DFT results

epsilon-FeSi, +0.8% uniaxial strain along [001] by PBE -> minimum optical phonon frequency ω_min at the Γ point (imaginary modes negative) 205.4 cm^-1
In₆N₅P in Cm, No. 8 by GFN1-xTB (tight binding) -> minimum optical phonon frequency ω_min at the Γ point (imaginary modes negative) 44.74 cm^-1
CsCl-type RhY, -1.5% uniaxial strain along [001] by PET-OMAD-S (machine-learned potential) -> minimum optical phonon frequency ω_min at the Γ point (imaginary modes negative) 147.8 cm^-1
zinc-blende CdTe in F-43m, -3% biaxial strain in the (001) plane, other dimensions held by Stillinger-Weber (force field) -> minimum optical phonon frequency ω_min at the Γ point (imaginary modes negative) 213.5 cm^-1
Sb2Te3 in R-3m by CHGNet 0.3.0+D3(BJ) (machine-learned potential) -> minimum optical phonon frequency ω_min at the Γ point (imaginary modes negative) 14.50 cm^-1
Ag₃Pt in Pm3̄m, No. 221 by PBE -> minimum optical phonon frequency ω_min at the Γ point (imaginary modes negative) 109.4 cm^-1
AsIn, +2% uniaxial strain along [111], other dimensions held by PBEsol -> minimum optical phonon frequency ω_min at the Γ point (imaginary modes negative) 202.4 cm^-1
Ba₂HgMnS₄ in P4/mmm, No. 123 by PET-OMat-S (machine-learned potential) -> minimum optical phonon frequency ω_min at the Γ point (imaginary modes negative) -45.44 cm^-1
rhombohedral MoS₂, +2.25% shear strain between [0001] and [11-20] by GFN1-xTB (tight binding) (remark: doubtful: it relaxed to a cell whose proportions differ from the given one's by over 8%) -> minimum optical phonon frequency ω_min at the Γ point (imaginary modes negative) 239.6 cm^-1
SnMoTe4 in P-6m2 by LDA -> minimum optical phonon frequency ω_min at the Γ point (imaginary modes negative) 10.94 cm^-1
BaS₃Ti in R3m, No. 160 by SCAN -> minimum optical phonon frequency ω_min at the Γ point (imaginary modes negative) 88.58 cm^-1
AlGa₃Mg₂O₈ in R3̄m, No. 166 by SevenNet-l3i5 (machine-learned potential) -> minimum optical phonon frequency ω_min at the Γ point (imaginary modes negative) 120.7 cm^-1
cubic Laves phase Al₂Y by PET-MAD-S 1.6 (machine-learned potential) -> minimum optical phonon frequency ω_min at the Γ point (imaginary modes negative) 144.8 cm^-1
TiSiCSn in P3m1 by PET-OMat-S (machine-learned potential) -> minimum optical phonon frequency ω_min at the Γ point (imaginary modes negative) 67.13 cm^-1
KLaO₆Zr₂ in P4/mmm, No. 123, on the lattice of KLaTi2O6 by r2SCAN -> minimum optical phonon frequency ω_min at the Γ point (imaginary modes negative) -147.1 cm^-1
Cd₂Mg₂S₃Se in Cmmm, No. 65, -1% biaxial strain in the (010) plane by PBEsol+D3(BJ) -> minimum optical phonon frequency ω_min at the Γ point (imaginary modes negative) 43.77 cm^-1
C₆SiTa₅V₂ in R3m, No. 160 by PET-OMat-S (machine-learned potential) -> minimum optical phonon frequency ω_min at the Γ point (imaginary modes negative) 42.72 cm^-1
Ag2CuIn in Pmm2 by PET-MAD-S 1.6 (machine-learned potential) -> minimum optical phonon frequency ω_min at the Γ point (imaginary modes negative) 63.75 cm^-1
SnZr₃ in Fm3̄m, No. 225, +4.5% uniaxial strain along [111] by SevenNet-0 (machine-learned potential) -> minimum optical phonon frequency ω_min at the Γ point (imaginary modes negative) 96.99 cm^-1
B2 MgSc in Pm3̄m, No. 221, +2% uniaxial strain along [110], other dimensions held by PET-MAD-S 1.6 (machine-learned potential) -> minimum optical phonon frequency ω_min at the Γ point (imaginary modes negative) 259.3 cm^-1
FeNi₆Pt in Pmm2, No. 25 by MACE-MPA-0 (machine-learned potential) -> minimum optical phonon frequency ω_min at the Γ point (imaginary modes negative) 110.2 cm^-1
ordered Hf₀.₅Zr₀.₅O₂ in Pc, No. 7, -0.8% biaxial strain in the (001) plane by PET-OMAD-S (machine-learned potential) -> minimum optical phonon frequency ω_min at the Γ point (imaginary modes negative) 115.6 cm^-1
Cs₂CuI₆In in Fm3̄m, No. 225, at 2 GPa by PBE -> minimum optical phonon frequency ω_min at the Γ point (imaginary modes negative) 12.83 cm^-1
ordered In₀.₄Ga₀.₆P in R3m, No. 160 by SevenNet-l3i5 (machine-learned potential) -> minimum optical phonon frequency ω_min at the Γ point (imaginary modes negative) 46.25 cm^-1
In3PAsSb in P3m1 by PET-MAD-S 1.6 (machine-learned potential) -> minimum optical phonon frequency ω_min at the Γ point (imaginary modes negative) 37.28 cm^-1
MoS₂Te₂W in P6̄m2, No. 187 by optB88-vdW -> minimum optical phonon frequency ω_min at the Γ point (imaginary modes negative) 24.16 cm^-1
LaHf2TaO8 in I-4 by MACE-MPA-0 (machine-learned potential) -> minimum optical phonon frequency ω_min at the Γ point (imaginary modes negative) 52.32 cm^-1
NaO in Immm, No. 71, -1.2% biaxial strain in the (010) plane by PBE -> minimum optical phonon frequency ω_min at the Γ point (imaginary modes negative) 192.1 cm^-1, average electronic part of the relative permittivity 2.385, static refractive index n(0) averaged over directions 1.544
O₃Y₂ in P6/mmm, No. 191, started as P-62m by PBEsol -> minimum optical phonon frequency ω_min at the Γ point (imaginary modes negative) 134.7 cm^-1, average electronic part of the relative permittivity 3.533, static refractive index n(0) averaged over directions 1.879, signed birefringence (nε − nω) 0.271; vs observed: O3Y2 (Ia-3): electronic permittivity 3.64, refractive index 1.92 (average index)
Ca₃Mn₂O₈ in R3̄m, No. 166 by PET-OMat-S (machine-learned potential) -> minimum optical phonon frequency ω_min at the Γ point (imaginary modes negative) -116.0 cm^-1
2H-SnS2 in P-3m1, +1.5% shear strain between [11-20] and [1-100] by PBE+D3(BJ) -> minimum optical phonon frequency ω_min at the Γ point (imaginary modes negative) 195.7 cm^-1, average electronic part of the relative permittivity 8.062, static refractive index n(0) averaged over directions 2.839; vs observed: unstrained SnS2 (P-3m1): electronic permittivity 7.6 (in the basal plane, infrared reflectivity), refractive index 2.85 (in the basal plane)
BiCl₆Li in R3̄, No. 148, +2% uniaxial strain along [0001], other dimensions held by PET-OMat-S (machine-learned potential) -> minimum optical phonon frequency ω_min at the Γ point (imaginary modes negative) -52.64 cm^-1